Calculated properties

Rb2PbPu3O12 (P-1) | r2SCAN+U | depth of the opposite-spin VBM below the overall VBM 0.30 eV | conduction band edge splitting ΔEc between spin channels 0.04 eV
CsSn2VF8 (cesium tin vanadium fluoride) (P-1, triclinic) | r2SCAN+U | depth of the opposite-spin VBM below the overall VBM 0.81 eV | conduction band edge splitting ΔEc between spin channels 1.13 eV
Cs2 O14 Pu3 Se2 (P-1, triclinic) | r2SCAN+U | depth of the opposite-spin VBM below the overall VBM 0.27 eV | conduction band edge splitting ΔEc between spin channels 0.46 eV
EuMgRuH6 (F-43m) | r2SCAN | depth of the opposite-spin VBM below the overall VBM 2.76 eV | conduction band edge splitting ΔEc between spin channels 0.09 eV
RbAgNbBr6 (rubidium silver niobium bromide) (P-31c, trigonal) | r2SCAN+rVV10 | depth of the opposite-spin VBM below the overall VBM 0.96 eV | conduction band edge splitting ΔEc between spin channels 0.47 eV
Cs4YNp3S8 (cesium yttrium neptunium sulfide) (R-3m, rhombohedral) | r2SCAN+rVV10 | depth of the opposite-spin VBM below the overall VBM 2.18 eV | conduction band edge splitting ΔEc between spin channels 0.30 eV
Rb2AgMnS4 (Fddd) | r2SCAN+rVV10 | depth of the opposite-spin VBM below the overall VBM 0.08 eV | conduction band edge splitting ΔEc between spin channels 1.02 eV
Fe5V(PO4)6 (P1) | r2SCAN+U | depth of the opposite-spin VBM below the overall VBM 0.41 eV | conduction band edge splitting ΔEc between spin channels 0.21 eV
KSrMnO4 (potassium strontium manganese oxide) (P2_12_12_1, orthorhombic) | r2SCAN+U | depth of the opposite-spin VBM below the overall VBM 1.15 eV | conduction band edge splitting ΔEc between spin channels 0.85 eV
CaCo2F6 (calcium cobalt fluoride) (P-31m, trigonal) | r2SCAN+U | depth of the opposite-spin VBM below the overall VBM 0.72 eV | conduction band edge splitting ΔEc between spin channels 0.55 eV
F6 H1 Hg1 Na2 (Pnnm, orthorhombic) | r2SCAN | depth of the opposite-spin VBM below the overall VBM 0.90 eV | conduction band edge splitting ΔEc between spin channels 3.24 eV
RbMgNpBr6 (P-31c) | r2SCAN+U | depth of the opposite-spin VBM below the overall VBM 1.56 eV | conduction band edge splitting ΔEc between spin channels 0.78 eV
Tl3TiCl6 (thallium titanium chloride) (P2_1/c, monoclinic) | r2SCAN+U+rVV10 | depth of the opposite-spin VBM below the overall VBM 1.14 eV | conduction band edge splitting ΔEc between spin channels 0.53 eV
EuY2F8 (Cm) | r2SCAN | depth of the opposite-spin VBM below the overall VBM 6.31 eV | conduction band edge splitting ΔEc between spin channels 0.10 eV
In1 O6 Sb1 V1 (C2/c, monoclinic) | r2SCAN+U | depth of the opposite-spin VBM below the overall VBM 1.12 eV | conduction band edge splitting ΔEc between spin channels 0.70 eV
C6H18Cl4P2Re (P2_1/c, monoclinic) | r2SCAN+rVV10 | depth of the opposite-spin VBM below the overall VBM 0.76 eV | conduction band edge splitting ΔEc between spin channels 1.99 eV
Ca1 Mn3 O14 P4 (P2_1/c, monoclinic) | r2SCAN+U | depth of the opposite-spin VBM below the overall VBM 0.08 eV | conduction band edge splitting ΔEc between spin channels 0.19 eV
FeRu2(CO)6Cl6·8H2O (P-1) | r2SCAN+U+rVV10 | depth of the opposite-spin VBM below the overall VBM 1.16 eV | conduction band edge splitting ΔEc between spin channels 0.00 eV
C8H12CuN18O6 (P-1, triclinic) | r2SCAN+rVV10 | depth of the opposite-spin VBM below the overall VBM 0.25 eV | conduction band edge splitting ΔEc between spin channels 1.98 eV
Ge1 Mn1 O6 Ti1 (P4_2nm, tetragonal) | r2SCAN+U | depth of the opposite-spin VBM below the overall VBM 0.08 eV | conduction band edge splitting ΔEc between spin channels 0.84 eV
LiMg14MnO16 (Pmmm) | r2SCAN+U | depth of the opposite-spin VBM below the overall VBM 1.48 eV | conduction band edge splitting ΔEc between spin channels 1.92 eV
Ni2Mn3O8 (nickel manganese oxide) (C2/m, monoclinic) | r2SCAN+U | depth of the opposite-spin VBM below the overall VBM 0.11 eV | conduction band edge splitting ΔEc between spin channels 0.43 eV
AgCuF5 (silver copper fluoride) (C2/m, monoclinic) | r2SCAN+U+rVV10 | depth of the opposite-spin VBM below the overall VBM 0.95 eV | conduction band edge splitting ΔEc between spin channels 0.58 eV
Na4MgNi4O10 (sodium magnesium nickel oxide) (P1, triclinic) | r2SCAN+U | depth of the opposite-spin VBM below the overall VBM 0.84 eV | conduction band edge splitting ΔEc between spin channels 0.29 eV
Na3U2VSe6 (sodium uranium vanadium selenide) (C2/m, monoclinic) | r2SCAN | depth of the opposite-spin VBM below the overall VBM 1.81 eV | conduction band edge splitting ΔEc between spin channels 0.80 eV
C6H18O6P3RuS6 (C2/c, monoclinic) | r2SCAN+rVV10 | depth of the opposite-spin VBM below the overall VBM 0.31 eV | conduction band edge splitting ΔEc between spin channels 1.44 eV
LiMo2O3(PO4)2 (P21/m) | r2SCAN+U | depth of the opposite-spin VBM below the overall VBM 0.01 eV | conduction band edge splitting ΔEc between spin channels 0.01 eV
CaAmV2O8 (calcium americium vanadium oxide) (I-4m2, tetragonal) | r2SCAN | depth of the opposite-spin VBM below the overall VBM 0.50 eV | conduction band edge splitting ΔEc between spin channels 1.95 eV
nickelblödite (Na2Ni(SO4)2·4H2O) | r2SCAN+U | depth of the opposite-spin VBM below the overall VBM 0.07 eV | conduction band edge splitting ΔEc between spin channels 0.94 eV
FrCr(SeO4)2 (R-3) | r2SCAN+U | depth of the opposite-spin VBM below the overall VBM 0.96 eV | conduction band edge splitting ΔEc between spin channels 0.29 eV
NiNbO4 (nickel niobium oxide) (I4_1md, tetragonal) | r2SCAN+U | depth of the opposite-spin VBM below the overall VBM 0.03 eV | conduction band edge splitting ΔEc between spin channels 1.59 eV
TlEuMo2O8 (Pbcn) | r2SCAN | depth of the opposite-spin VBM below the overall VBM 0.02 eV | conduction band edge splitting ΔEc between spin channels 3.29 eV